crystal, case, theory, remark, transition level above valence band of In0.5Ga0.5As (-1/-2) [eV]
In-for-P substitution near the interface of pseudomorphic In0.5Ga0.5As on InP(001), "in InP, 8.1 Å from interface 1, bonded to 4 In atoms", HISS, one site in one model; one charge is only metastable; the same calculation in HSE06 missed its lab check, 1.03